Calculated properties

When Ni3MnO4 in P2/m, monoclinic is calculated with DFT (r2SCAN), the maximum atom-resolved spin moment is 3.989 μB.
We ran DFT-PBEsol on rock-salt CdTe in Fm-3m and found that its electronic density of states near the Fermi level (within about 0.2 eV) is 0.438 states/eV per atom and its ⟨vF⟩ is 5.802 10⁵ m/s.
We ran DFT-PBE on TaNbN2 in Imm2 (+1% uniaxial strain along [001]) and found that its calculated bandgap is 0.00 eV.
We ran GLLB-SC on GeSiP2 in P3m1 (at 1 GPa) (remark: doubtful) and found that its effective mass of electrons is 0.38 m_0.
When SrGeN2 in P4/nmm is calculated with DFT-PBE, the elastic stiffness coefficient c11 is 151.6 GPa, the elastic stiffness coefficient c12 is 159.4 GPa, the elastic stiffness coefficient c13 is 54.27 GPa, the elastic stiffness coefficient c33 is 186.0 GPa and the elastic stiffness coefficient c44 is 54.13 GPa.
When GaAlO3 in R3c, rhombohedral is calculated with DFT (r2SCAN), the reciprocal of the direction-averaged inverse hole effective mass is 1.497 m_0.
We ran HSE06@PBE on LiNbO3-type magnesium metasilicate (uniaxial [0001] strain of -3%) and found that its calculated smallest direct gap is 7.280 eV. When unstrained MgSiO3 (enstatite, Pbca) is measured, the band gap is 8.8 eV (300 K, normal-incidence specular reflectance).
When Na2Mn3PdO6 in P-1 is calculated with DFT (r2SCAN), the maximum atom-resolved spin moment is 3.480 μB.
We ran DFT (r2SCAN) on W3Al in Pm-3n and found that its lowest zone-center optical phonon frequency (negative if imaginary) is 129.4 cm^-1.
When CoMn2B2O6 in Pnnm, orthorhombic is calculated with PBE+U, the maximum atom-resolved spin moment is 4.640 μB.
We ran DFT-PBEsol on Co3RuSi4 in R3, rhombohedral ([0001], [1-100] shear strain component = +4.5%) and found that its electronic density of states near the Fermi level (within about 0.2 eV) is 0.600 states/eV per atom, its DOS spin polarization near EF is -33.07 %, its maximum atom-resolved spin moment is 0.244 μB, its energy relative to the unstrained structure is 7.870 meV/atom and its tangential stress is 5.005 GPa.
We ran DFT (r2SCAN) on In2Ga4As5Sb in P3m1 and found that its formation energy is -0.34 eV per atom.
We ran DFT (r2SCAN) on Cu6SbAsSe8 in Amm2 and found that its length of lattice vector a is 7.930 Å, its length of lattice vector b is 7.943 Å, its c is 11.19 Å, its D_calc is 5.697 g/cm3, its average nearest-neighbor distance ⟨dNN⟩ is 2.408 Å and its shortest As nearest-neighbour distance is 2.478 Å.
When Ni3VSi8 in Cmmm, orthorhombic is calculated with DFT-PBE, the electronic density of states near the Fermi level (within about 0.4 eV) is 0.437 states/eV per atom.
When NbScS4 in I-4, tetragonal is calculated with DFT-PBEsol, the compression modulus is 10 GPa.
We ran optB88-vdW on ordered Ge0.125Sn0.875 in P-43m, cubic (uniaxial [110] strain of +0.8%) and found that its electronic density of states near the Fermi level (within about 0.2 eV) is 0.105 states/eV per atom, its energy relative to the unstrained structure is 0.347 meV/atom and its uniaxial stress (tension positive) is 0.410 GPa.